Simulation summary

Compound	System	Theory	Remark	Average ionization potential of the two surfaces [eV]	Average electron affinity (EA) of the top and bottom surfaces [eV]	Theoretical energy gap (counting any surface states) [eV]
substrate-free HfO2 film 6 cation layers thick, cut parallel to the (010) plane of the monoclinic P21/c crystal	no adsorbates	HSE06 on r2SCAN+rVV10 geometries	not checked against measurements; the k-mesh can miss a band edge	9.12	3.58	5.54